Calculated properties

We ran r²SCAN+rVV10 on one Au atom on free-standing monolayer 1H-MoS2 with a 21.8° tilt boundary of pentagons and heptagons, with S-S bonds (where it lands) (remark: this method missed its lab check) and found that its distance from the sheet's mid-plane is 3.61 Å. When one In atom on free-standing graphene with a divacancy whose 4 rim atoms each carry one H (at the transition state for passing through) is calculated with r²SCAN+rVV10, the distance from the sheet's mid-plane is 0.02 Å, the Bader charge of In is 1.31 e, the Hirshfeld moment of In is 0.00 μB, the net spin moment is 0 μB, the shortest In-C distance is 2.13 Å and the deformation energy of the sheet is 5.43 eV. We ran r²SCAN+rVV10 on one lithium atom on a free-standing, defect-free graphene sheet (transition-state structure for through-plane migration across the sheet) and found that its distance from the sheet's mid-plane is 0.00 Å, its Bader charge of Li is 0.78 e, its shortest Li-C distance is 1.53 Å and its deformation energy of the sheet is 1.84 eV. We ran r²SCAN+rVV10 on one Al atom on suspended single-layer 1H-MoSe2 with two vertically aligned Se vacancies, one per face (transition-state structure for through-plane migration across the sheet) and found that its distance from the sheet's mid-plane is 1.18 Å, its Bader charge of Al is 1.24 e, its Hirshfeld moment of Al is 0.01 μB, its net spin moment is 1 μB, its shortest Al-Mo distance is 2.44 Å and its deformation energy of the sheet is 3.39 eV.